DFT results

zinc-blende silicon carbide, carbon-site manganese, 1 × 10²⁰ defects per cm³ in the +2 charge state, 3 unpaired spins each, manganese displaced to an interstitial-like position next to its vacated site, excluding scattering by free carriers / r²SCAN + T-matrix and Boltzmann transport (remark: this method missed its lab check on dopants that give free carriers; leaves out scattering by the defect's spin or reorientation) / mean phonon-defect scattering rate from the mass change alone (2 THz): 0.17 ns⁻¹ / mean phonon-defect scattering rate from the mass change alone (3 THz): 1.0 ns⁻¹ / mean phonon-defect scattering rate from the mass change alone (4 THz): 4.4 ns⁻¹ / mean phonon-defect scattering rate from the mass change alone (6 THz): 56 ns⁻¹ / mean phonon-defect scattering rate from the mass change alone (8 THz): 120 ns⁻¹ / mean phonon-defect scattering rate from the mass change alone (12 THz): 45 ns⁻¹